Simulation summary

Compound	Symmetry	Functional	Remark	Result
Lu3Zn2Ga	P4/mmm	PET-OMat-S (machine-learned potential)	-	lowest optical phonon at the zone centre (negative if imaginary) 65.74 cm⁻¹
tetragonal CuIn₃Sb₂S₂	P-4m2	DFT-LDA	-	bulk modulus 58 GPa
tetragonal Ba₂SrMgO	P4/mmm	LAK	-	formation energy -1.14 eV per atom
Ca3Li2Al	P4/mmm	PET-MAD-S 1.6 (machine-learned potential)	without LO-TO splitting	highest zone-center phonon 266 cm⁻¹